Computed values

crystal, space group, case, theory, remark, result
LaAgZn2, Fm-3m, -, HSE12, -, elastic constant C44 16.50 GPa; Poisson's ratio ν_H in the Hill approximation 0.371; polycrystalline longitudinal sound velocity 3.415 km/s; transverse elastic wave velocity in the polycrystal 1.546 km/s; Θ_D (elastic) 187.6 K
BaLa5O8, I-4, -, SevenNet-0 (machine-learned potential), doubtful: the cell is unstable against strain in DFT, elastic constant C44 25.81 GPa; Poisson's ratio ν_H in the Hill approximation 0.386; polycrystalline longitudinal sound velocity 4.269 km/s; transverse elastic wave velocity in the polycrystal 1.839 km/s; Θ_D (elastic) 245.6 K
Ti6CuGa2, "P-62m, #189", -, MACE-MPA-0 (machine-learned potential), -, elastic constant C44 58.47 GPa; Poisson's ratio ν_H in the Hill approximation 0.338; polycrystalline longitudinal sound velocity 5.434 km/s; transverse elastic wave velocity in the polycrystal 2.689 km/s; Θ_D (elastic) 355.4 K
Ta2Ni, "I4/mmm, #139", -, r2SCAN meta-GGA, -, elastic constant C44 59.70 GPa
Hf3TiC2Se2, P-3m1, -, SevenNet-l3i5 (machine-learned potential), -, elastic constant C44 81.03 GPa; Poisson's ratio ν_H in the Hill approximation 0.288; polycrystalline longitudinal sound velocity 5.138 km/s; transverse elastic wave velocity in the polycrystal 2.804 km/s; Θ_D (elastic) 373.5 K
Ta2Ge, I4/mmm, on the lattice of Ta2Sn, PET-OMat-S (machine-learned potential), -, elastic constant C44 55.65 GPa; Poisson's ratio ν_H in the Hill approximation 0.278; polycrystalline longitudinal sound velocity 3.889 km/s; transverse elastic wave velocity in the polycrystal 2.158 km/s; Θ_D (elastic) 267.0 K
LaSiBi2, P4/mmm, on the lattice of LaGeBi2, PET-OMat-S (machine-learned potential), -, elastic constant C44 16.39 GPa; Poisson's ratio ν_H in the Hill approximation 0.369; polycrystalline longitudinal sound velocity 2.847 km/s; transverse elastic wave velocity in the polycrystal 1.298 km/s; Θ_D (elastic) 142.4 K
Nb2Co3Cu, "R-3m, #166", -, SevenNet-0 (machine-learned potential), -, elastic constant C44 43.87 GPa; Poisson's ratio ν_H in the Hill approximation 0.379; polycrystalline longitudinal sound velocity 5.572 km/s; transverse elastic wave velocity in the polycrystal 2.460 km/s; Θ_D (elastic) 352.0 K
Ag3VS3Te, "R3m, #160", -, SevenNet-l3i5 (machine-learned potential), -, elastic constant C44 4.93 GPa; Poisson's ratio ν_H in the Hill approximation 0.381; polycrystalline longitudinal sound velocity 2.688 km/s; transverse elastic wave velocity in the polycrystal 1.179 km/s; Θ_D (elastic) 129.6 K
Fe4CoGa5, "P4/mmm, #123", -, PET-OMat-S (machine-learned potential), -, elastic constant C44 98.11 GPa; Poisson's ratio ν_H in the Hill approximation 0.335; polycrystalline longitudinal sound velocity 5.412 km/s; transverse elastic wave velocity in the polycrystal 2.698 km/s; Θ_D (elastic) 392.9 K
Ti2TaMn3, "P4/mmm, #123", -, MACE-MPA-0 (machine-learned potential), -, elastic constant C44 60.84 GPa; Poisson's ratio ν_H in the Hill approximation 0.317; polycrystalline longitudinal sound velocity 5.892 km/s; transverse elastic wave velocity in the polycrystal 3.049 km/s; Θ_D (elastic) 425.3 K
W2FePt9, "P4/mmm, #123", -, PET-OMat-S (machine-learned potential), -, elastic constant C44 112.1 GPa; Poisson's ratio ν_H in the Hill approximation 0.337; polycrystalline longitudinal sound velocity 4.259 km/s; transverse elastic wave velocity in the polycrystal 2.113 km/s; Θ_D (elastic) 283.9 K